Calculated properties

| crystal | symmetry | system | functional | remark | result |
|---|---|---|---|---|---|
| Ga<sub>2</sub>O<sub>3</sub> (amorphous) | - | O vacancy (charge +1; the missing O was bonded to 4 Ga; nearest metals Ga at 1.8 Å, Ga at 2.2 Å, Ga at 2.2 Å, Ga at 2.3 Å and Ga at 3.4 Å) | HSE06 on r²SCAN geometries | not checked against measurements; a learned potential made the glass; this form is never the stable one in HSE06 | second-moment width √M<sub>2</sub> of the full In, Ga and H ESR hyperfine envelope 120.5 mT; rms width of the whole ESR spectrum from In, Ga and H hyperfine coupling with the dominant nucleus omitted 3.5 mT; fractional spin participation ratio in a supercell of approximately 180 atoms 0.023 |
| anatase TiO<sub>2</sub>:Nd (2 Nd replacing Ti, 1 O vacancy, 16-formula-unit cell) | - | lowest arrangement found, stress-free, space group P1, the ideal anatase cell's axes a ≤ b | PBEsol | not checked against measurements; the cell is polar, so this may be a frozen ferroelectric's response; includes local shifts around the defects | ionic polarisation (point-charge model, formal valences) 7.9 μC/cm² |
| Pca2₁ ZrO<sub>2</sub> with 6.25% Co on cation sites, compensated by vacancies on 3.12% of O sites | - | stress-free, one quasi-random Zr30Co2O62 cell, uniform polarization reversal through the tetragonal structure | r²SCAN+rVV10 | - | mean anion displacement relative to the cations 0.497 Å; path-averaged Z* per anion -1.97 e |
| a free-standing (111) film of 5 cation layers cut from polar orthorhombic (Pca21) ZrO2 | - | polar axis c, with 1 × (O replaced by N on the positive face and O replaced by F on the negative face) per 46 Å² cell | r²SCAN+rVV10 | not checked against measurements; the k-mesh can miss a band edge | electron affinity (EA) based on the bulk conduction band edge, on the face with positive polarisation charge 2.46 eV; electron affinity χ of the negatively poled surface, referenced to the bulk conduction band minimum 2.77 eV |
| wurtzite-phase Al<sub>0.67</sub>Sc<sub>0.33</sub>N(0001) layer between two rhodium (111) contacts held at the same potential | - | 8 cation planes thick, ordered alloy with zigzag chains of the rarer cation, fcc Rh strained to fit the film, abrupt single-domain model | RPBE on r²SCAN+rVV10 geometries | not checked against measurements | electric field in the film perpendicular to the interfaces (positive in the polarisation direction) 0.4 MV/cm |
| a-InGaZnO (In:Ga:Zn = 2:1:2) | - | Zn atom (neighbours O at 1.93, 1.96, 2.03 and 2.06 Å; nearest metal Zn at 2.97 Å; 2.26 Å from the defect) at an O vacancy (charge +2; the missing O was bonded to 1 In, 1 Ga and 1 Zn; nearest metals Zn at 2.3 Å, Ga at 2.7 Å, In at 3.0 Å, In at 3.1 Å and Ga at 3.4 Å) | r²SCAN ΔSCF | not checked against measurements; a learned potential made the glass; without the cell's charged background, about 0.2 eV higher per unit of positive charge | Zn 2p core-level shift (CLS) from the mean Zn binding energy in the pristine film 0.13 eV |
| Si0.5Ge0.5(100), with OH on each dimer's Si and H on its Ge, on alternate sides of the row, after replacing 1.6 OH per nm² by Cl | - | 1.23 nm² cell | r²SCAN+rVV10 | one random arrangement of the alloy; this method missed its lab check on level shifts | vacuum-referenced VBM of the slab's upper half -5.11 eV; vacuum-referenced CBM projected on the upper half of the slab -3.75 eV |
| free-standing 2H-WSe<sub>2</sub> monolayer containing Mn_W beside V_Se | - | - | r²SCAN+rVV10 | such values missed their lab check | ε(0/+1) − E<sub>v</sub> -0.05 eV; E<sub>c</sub> − ε(0/+1) 1.75 eV; (+1/0) charge transition level relative to the vacuum level -5.39 eV; ε(−1/0) − E<sub>v</sub> 1.19 eV; E<sub>c</sub> − ε(−1/0) 0.51 eV; (0/-1) charge transition level relative to the vacuum level -4.15 eV |
| (0001)-oriented β-Si<sub>3</sub>N<sub>4</sub> with 6.0 NH<sub>2</sub> and 6.0 NH surface species per nm² | - | band of the symmetric C-H stretch of CH3 bonded to Si (one mode per cell) at the reacting site after the step N-H* + SiMe2(NMe2)2 → N-SiMe(NMe2)2* + CH4, 1.5 nm² cell | PBEsol | such values missed their lab check in r2SCAN+rVV10; the product may have lower forms | ω<sub>harm</sub> 2938 cm^-1 |
| bare (010) surface of NiSi (space group Pnma, b < a and b < c) | - | surface Si atom (bonded to 6 Ni, and to Ti of the adsorbate; 1.4 Å below the adsorbate-free surface's top heavy atom) beside reacted TiCl4 (split into Cl3Ti (on Ni and Si) and Cl (on Si)), coverage 0.89 per nm² | r²SCAN on r²SCAN+rVV10 geometries | the thin slab distorts; the surface is metastable, as it has a lower form; other products may be lower | ground-state Bader charge of Si 0.28 e; atoms-in-molecules (AIM) charge on Si with the core vacancy present and its charge counted -0.47 e |
| substoichiometric polar Pca2_1 Hf<sub>0.75</sub>Zr<sub>0.25</sub>O<sub>2</sub> with uncompensated oxygen vacancies occupying 3.12% of the O sublattice | - | stress-free, one quasi-random Hf24Zr8O62 cell, uniform polarization reversal with oxygen crossing the cation planes, through Pbcm | HSE06 on r²SCAN+rVV10 geometries | not checked against measurements | ferroelectric switching barrier 174.7 meV per formula unit |
| 5-atom platinum cluster on oxygen-covered Ru(0001) (1/4 monolayer, hcp hollows, 2×2) | - | lowest heaped or upright form | r²SCAN+rVV10 | the slab's magnetism may be an artefact | shortest Pt-Pt distance in the cluster 2.56 Å; shortest bond length to surface Ru 2.54 Å; cluster net charge from Bader analysis -0.72 e; cluster net spin magnetic moment from Hirshfeld analysis 0.0 μ_B; E<sub>adh</sub>, frozen free-cluster reference (positive = bound) 11.93 eV |
| zinc-blende InP | F-43m | vacancy of In, charge 0, spin 1/2, about Cs symmetry, nucleus: P with 4 In at 2.54 to 2.62 Å, 6.15 Å from the atom with the most spin, mean of 2 alike | DD-PBE0 on HSE06 geometries | a lower, rearranged state exists; the state is in doubt; the isotropic part lacks core polarization | ³¹P Fermi contact hyperfine constant 146 MHz; b(³¹P) (A∥ = a + 2b) 8.14 MHz |
| a-SiO<sub>2</sub> (4.1 OH/nm²) | - | reaction O-H* + MoCl5 → O-MoCl4* + HCl at a full inhibitor layer of bis(dimethylamino)dimethylsilane (bound by SiMe2(NMe2)2 + H* → SiC4H12N* + C2H7N; 2.1 per nm²), less one molecule per cell,, 1.45 nm² cell, gas at 10 Pa | transition-state theory on HSE06-D3(BJ)//r²SCAN+rVV10 | not checked against measurements; one patch of a glass that a learned potential made; the reference layer relaxed to a lower form; the slab has a lower form; with estimated vibrations | common logarithm of the net per-site reaction rate in s⁻¹ at 250 °C, competition from other reactions ignored -1.1; common logarithm of the net per-site reaction rate in s⁻¹ at 400 °C, competition from other reactions ignored -1.0; common logarithm of the net per-site reaction rate in s⁻¹ at 550 °C, competition from other reactions ignored -0.9 |
| substitutional Ge at the Ir site 2.3 Å below the Al/Ir-terminated IrAl(110) surface | - | - | RPBE on rescaled rev-vdW-DF2 geometries | the same calculation in rev-vdW-DF2 missed its lab check on pure metals | substitution energy E<sub>sub</sub> (Ge on the Ir site, elemental solid reference states) 2.38 eV; segregation energy ΔE<sub>seg</sub> referenced to a like site 4.4 Å beneath the surface (negative values favour this site) -0.86 eV |
| O vacancy in the vicinity of the a-Al<sub>2</sub>O<sub>3</sub>/a-ZrO<sub>2</sub> interface | - | 4.2 Å into the amorphous Al2O3 from interface 2, at a site bonded to 3 Al | HISS | one site in one model; a metastable level in HSE06; the same calculation in HSE06 missed its lab check | +1/0 trap level above the valence band edge of amorphous ZrO<sub>2</sub> 4.13 eV |